* SnGeSSe3 (space group P21/m), sheet, 2 layers: HSE12s (remark: doubtful: differences from other cells or methods may come from unequal k-meshes, smearings or other settings) calculated Eg 0.94 eV
* tetragonal titanium palladium germanide Ti2Pd9Ge (space group P4/mmm), Au substituting for Pd (AuPd) (site 3 of 4), 1 in 36: SCAN+rVV10 (remark: doubtful: it includes the strain energy of another functional's geometry) substitution energy 0.17 eV